DFT results

compound  symmetry  functional  bulk modulus [GPa]
fluorite-type AuGa2  -  HSE06+D3  105
strontium indium arsenide SrIn2As2  P63/mmc, hexagonal  rev-vdW-DF2  46